B4 Ta1 W2 (Immm), under +3.38% shear between [100] and [010] by r²SCAN (remark: doubtful: two programs disagree under PBEsol) => optical extinction coefficient at a wavelength of 589 nm 4.529, optical extinction coefficient at a wavelength of 193 nm 2.256